First-principles data

Compound & Space group & System & expt. & Method & ΔHf [eV per atom] \\
\hline
Fe₅Si₂B & I4/mcm & - & - & DFT (r2SCAN) & -0.22 \\
SrGa12O19 & P63/mmc & - & - & DFT (r2SCAN) & -2.17 \\
TiWRe & Cmcm & - & - & r²SCAN+rVV10 & -0.36 \\
Ba₃As₂P & P-62m & - & - & hybrid DFT (HSE06) & -1.21 \\
DyAlO₃ & Pnma & - & formation enthalpy -1794.6 kJ/mol (perovskite, 298 K) & DFT (r2SCAN) & -3.67 \\
KGeO(AsO₄) & Cmce & - & - & DFT (r2SCAN) & -1.70 \\
Zr₄PtGa & I422 & - & - & DFT (r2SCAN) & -0.65 \\
Sc₃Rh₄Zn & R-3m & - & - & DFT (r2SCAN) & -0.97 \\
Ca₂BeSi₂O₇ & P-42₁m & - & - & r²SCAN+rVV10 & -3.29 \\
CuBC4N4 & P-43m & - & - & DFT (r2SCAN) & 0.21 \\
SiAs₄Se₈ & F-43m & - & - & r²SCAN+rVV10 & -0.17 \\
Sc₅SiSe₄ & I4/m & - & - & DFT-PBEsol & -1.55 \\
L12 MnNi₃ & - & - & - & r²SCAN+rVV10 & -0.20 \\
CoTaTe₂ & P2₁/c & - & - & r²SCAN+rVV10 & -0.30 \\
Cu6InGe & Pmm2 & - & - & r²SCAN+rVV10 & 0.00 \\
Ag₂HgSiSe₄ & I-42m & - & - & DFT (r2SCAN) & -0.32 \\
orthorhombic KSCN & - & - & formation enthalpy -200.16 kJ/mol, or -0.51863 eV/atom (298 K) & DFT (r2SCAN) & -0.53 \\
Zr2PbC & P63/mmc & - & - & DFT-PBEsol & -0.76 \\
Ca4MgAl2Si3O14 & P1 & - & - & r²SCAN+rVV10 & -3.30 \\
Ba₁₆PbMn₇I₄₈ & P-1 & - & - & r²SCAN+U+rVV10 & -1.67 \\
pyrite-type CdS₂ & - & - & - & r²SCAN+rVV10 & -0.50 \\
CePd₂Zn₉ & I4₁/amd & - & - & DFT (r2SCAN) & -0.40 \\
AgCdBr₃ & P2₁ & - & - & r²SCAN+D4 & -0.73 \\
Pd₁₈Ge₉F & P3 & without spin polarization & - & DFT (r2SCAN) & -0.54 \\